DFT results

Cd4S2SeTe in P-4m2 by PBEsol => c$_{33}$ 63.25 GPa, c$_{44}$ 21.17 GPa, Hill-averaged Poisson ratio 0.366, v$_L$ (polycrystal) 3.699 km/s, polycrystalline shear wave velocity 1.701 km/s, Debye temperature (elastic) 188.5 K
tetragonal W$_2$Zr$_3$ in I4/mmm by HSE06 => c$_{33}$ 109.6 GPa, c$_{44}$ 25.06 GPa, Hill-averaged Poisson ratio 0.368, v$_L$ (polycrystal) 3.789 km/s, polycrystalline shear wave velocity 1.729 km/s, Debye temperature (elastic) 214.0 K
tetragonal NiRuBaGe$_2$ in I$\bar{4}$m2 by HSE06 => c$_{33}$ 69.67 GPa, c$_{44}$ 48.68 GPa, Hill-averaged Poisson ratio 0.236, v$_L$ (polycrystal) 4.225 km/s, polycrystalline shear wave velocity 2.483 km/s, Debye temperature (elastic) 299.1 K
tetragonal AuPt$_2$Mg$_3$ in P4/mmm by AM05 => c$_{33}$ 140.0 GPa, c$_{44}$ 78.26 GPa, Hill-averaged Poisson ratio 0.307, v$_L$ (polycrystal) 4.051 km/s, polycrystalline shear wave velocity 2.137 km/s, Debye temperature (elastic) 282.6 K
rhombohedral Cu$_3$AgPt in R3m by PBEsol => c$_{33}$ 276.8 GPa, c$_{44}$ 44.04 GPa, Hill-averaged Poisson ratio 0.335, v$_L$ (polycrystal) 4.640 km/s, polycrystalline shear wave velocity 2.309 km/s, Debye temperature (elastic) 325.4 K
Pt3S2Se4 in P-3m1 by HSE06+D3(BJ) (remark: doubtful: it relaxed to a cell whose proportions differ from the given one's by over 8%) => c$_{33}$ 46.24 GPa, c$_{44}$ 59.04 GPa, Hill-averaged Poisson ratio 0.199
rhombohedral GaScF$_6$ in R$\bar{3}$ by PBEsol => c$_{33}$ 80.32 GPa, c$_{44}$ 35.27 GPa, Hill-averaged Poisson ratio -0.070, v$_L$ (polycrystal) 4.055 km/s, polycrystalline shear wave velocity 2.960 km/s, Debye temperature (elastic) 393.8 K
Co2GaGe2 in P-3m1 by HSE06 => c$_{33}$ 394.7 GPa, c$_{44}$ 56.14 GPa, Hill-averaged Poisson ratio 0.328, v$_L$ (polycrystal) 5.369 km/s, polycrystalline shear wave velocity 2.720 km/s, Debye temperature (elastic) 383.1 K
tetragonal CdNaAgSiS$_4$ in I$\bar{4}$ by Hartree-Fock => c$_{33}$ 62.77 GPa, c$_{44}$ 15.95 GPa, Hill-averaged Poisson ratio 0.325, v$_L$ (polycrystal) 4.473 km/s, polycrystalline shear wave velocity 2.277 km/s, Debye temperature (elastic) 258.1 K
Mg6RhAg in I4/mmm by PBEsol => c$_{33}$ 60.64 GPa, c$_{44}$ 52.96 GPa, Hill-averaged Poisson ratio 0.255, v$_L$ (polycrystal) 4.987 km/s, polycrystalline shear wave velocity 2.860 km/s, Debye temperature (elastic) 354.3 K
Ti3InN2 in P63/mmc by PBEsol => c$_{33}$ 309.9 GPa, c$_{44}$ 119.4 GPa, Hill-averaged Poisson ratio 0.227, v$_L$ (polycrystal) 7.304 km/s, polycrystalline shear wave velocity 4.340 km/s, Debye temperature (elastic) 617.9 K
rhombohedral Al$_2$Sc$_5$N$_7$ in R$\bar{3}$m by PBEsol => c$_{33}$ 477.0 GPa, c$_{44}$ 148.2 GPa, Hill-averaged Poisson ratio 0.214, v$_L$ (polycrystal) 10.01 km/s, polycrystalline shear wave velocity 6.038 km/s, Debye temperature (elastic) 912.4 K
tetragonal Al$_2$IrCu$_3$Ta$_2$ in P4mm by PBEsol => c$_{33}$ 232.2 GPa, c$_{44}$ 132.8 GPa, Hill-averaged Poisson ratio 0.291, v$_L$ (polycrystal) 5.085 km/s, polycrystalline shear wave velocity 2.762 km/s, Debye temperature (elastic) 381.9 K
tetragonal GaZnMg$_4$ in I422 by PBEsol => c$_{33}$ 64.80 GPa, c$_{44}$ 22.09 GPa, Hill-averaged Poisson ratio 0.366
tetragonal BiMgBaF in P4/nmm by PBEsol => c$_{33}$ 45.35 GPa, c$_{44}$ 29.13 GPa, Hill-averaged Poisson ratio 0.251, v$_L$ (polycrystal) 3.389 km/s, polycrystalline shear wave velocity 1.953 km/s, Debye temperature (elastic) 217.9 K
tetragonal Ag$_2$Sr$_2$SiGe in P4mm by PBEsol => c$_{33}$ 63.49 GPa, c$_{44}$ 28.31 GPa, ω$_p$ ∥ c 1.978 eV, Hill-averaged Poisson ratio 0.275, v$_L$ (polycrystal) 3.861 km/s, polycrystalline shear wave velocity 2.151 km/s
Ir3CuAl4 in P4/mmm by HSE06 => c$_{33}$ 291.6 GPa, c$_{44}$ 136.4 GPa, Hill-averaged Poisson ratio 0.264, v$_L$ (polycrystal) 5.617 km/s, polycrystalline shear wave velocity 3.180 km/s, Debye temperature (elastic) 445.0 K
Zr3Mg2 in R-3m by PBEsol => c$_{33}$ 145.3 GPa, c$_{44}$ 36.72 GPa, Hill-averaged Poisson ratio 0.370, v$_L$ (polycrystal) 4.660 km/s, polycrystalline shear wave velocity 2.115 km/s, Debye temperature (elastic) 255.0 K
rhombohedral Na$_2$GeTeO$_6$ in R$\bar{3}$ by CAM-B3LYP+SOC => c$_{33}$ 332.3 GPa, c$_{44}$ 71.29 GPa, Hill-averaged Poisson ratio 0.280, v$_L$ (polycrystal) 7.569 km/s, polycrystalline shear wave velocity 4.183 km/s, Debye temperature (elastic) 637.9 K
tetragonal LiAu$_3$La$_4$ in P4/mmm by r2SCAN => c$_{33}$ 55.64 GPa, c$_{44}$ 17.04 GPa, Hill-averaged Poisson ratio 0.334, v$_L$ (polycrystal) 2.822 km/s, polycrystalline shear wave velocity 1.410 km/s, Debye temperature (elastic) 155.4 K
tetragonal AgRuLa$_2$C in P4/mmm by vdW-DF2 => c$_{33}$ 257.8 GPa, c$_{44}$ 14.75 GPa, Hill-averaged Poisson ratio 0.326, v$_L$ (polycrystal) 4.225 km/s, polycrystalline shear wave velocity 2.145 km/s, Debye temperature (elastic) 247.5 K
NaSnGaF6 in P3 by r²SCAN+rVV10 => c$_{33}$ 40.66 GPa, c$_{44}$ 13.23 GPa, Hill-averaged Poisson ratio 0.270, v$_L$ (polycrystal) 3.532 km/s, polycrystalline shear wave velocity 1.984 km/s, Debye temperature (elastic) 279.2 K
trigonal Ga$_3$PtSc$_2$ in P3m1 by HSE06 => c$_{33}$ 100.3 GPa, c$_{44}$ 65.32 GPa, Hill-averaged Poisson ratio 0.292, v$_L$ (polycrystal) 4.614 km/s, polycrystalline shear wave velocity 2.501 km/s, Debye temperature (elastic) 316.7 K
AgHg2BS4 in I-4 by PBEsol => c$_{33}$ 95.72 GPa, c$_{44}$ 27.52 GPa, Hill-averaged Poisson ratio 0.366, v$_L$ (polycrystal) 3.991 km/s, polycrystalline shear wave velocity 1.834 km/s, Debye temperature (elastic) 225.8 K